tetragonal AgIn5Se8 (P-42m), Se-site F (FSe), crystallographic site 4n, (x, y, z) = (0.28, 0.28, 0.88); HSE06 hybrid DFT; transition level ε(+/0) measured from the VBM: 1.17 eV; transition level ε(+/0) measured down from the CBM: 0.02 eV